NbP2 (010) surface in C2/m, 4.9 Å thick film
functional: vdW-DF3-opt2
electron work function: 4.64 eV

Mg3YSc3 (0001) surface in P63/m, 13.1 Å thick film
functional: PBEsol
electron work function: 3.72 eV

IrSnSe4 in C2/m, sheet, 1 layer
functional: v2-sregTM
electron work function: 5.89 eV

NbMoS2Se2 in Cm, sheet, 2-layer slab
functional: rVV10
remark: doubtful
electron work function: 5.65 eV

YAlSi2 (10-11) surface in P-3m1, 10.1 Å thick film
functional: PBEsol
electron work function: 4.22 eV

Mn2As (110) surface in F-43m, 5.8 Å thick film
functional: PBEsol+SOC
remark: doubtful: the run may have ended in a false, metastable or unconverged electronic or spin state
electron work function: 4.47 eV

1T-PtSe2 in P-3m1, sheet, 4 layers
functional: LDA
remark: doubtful
electron work function: 4.96 eV

VGe2 in I4/mmm, (100) surface, 9.7 Å film
functional: WC
electron work function: 4.60 eV

TaPt in Cmcm, (110) surface, 5.4 Å film
functional: N12
electron work function: 3.83 eV

Hf3Se (100) surface in I-4, 10.8 Å thick film
functional: HSE06
electron work function: 3.25 eV

CaCuPtGe2 (100) surface in I-4m2, 4.2 Å thick film
functional: r2SCAN
electron work function: 3.84 eV

RhCo2Ni (11-20) surface in P3m1, 5.1 Å thick film
functional: PBEsol
electron work function: 4.63 eV